Simulation summary

Formula  Case  Functional  Remark  Result
amorphous HfO2 film surface with an areal OH density of 6.7/nm²  reaction Ru(tmm)(CO)3 → Ru(tmm)(CO)2* + CO (Ru(tmm)(CO)3 = tricarbonyl(trimethylenemethane)ruthenium) at a full inhibitor layer of bis(dimethylamino)dimethylsilane (bound by SiMe2(NMe2)2 + H* → SiC4H12N* + C2H7N; 1.7 per nm²), less one molecule per cell,, supercell area of 1.19 nm²  r2SCAN+rVV10  a spectator ligand has slipped on or left its metal; one patch of a glass that a learned potential made  reacting Ru-O distance at the transition state 2.30 Å; reacting Ru-C distance at the transition state 2.91 Å
gas-phase reaction Ir(EtCp)(cod) + H2O → Ir(OH)(cod) + EtCpH  cod: 1,5-cyclooctadiene  transition-state theory on r2SCAN-D4//PBE0-D3(BJ)  not checked against measurements; the saddle lies below the separated products; the barrier from the reactants' complex may be much higher  log10 of the rate per molecule in s⁻¹ under 100 Pa of the co-reactant (200 °C) -11.2; log10 of the rate per molecule in s⁻¹ under 100 Pa of the co-reactant (300 °C) -7.6; log10 of the rate per molecule in s⁻¹ under 100 Pa of the co-reactant (400 °C) -5.0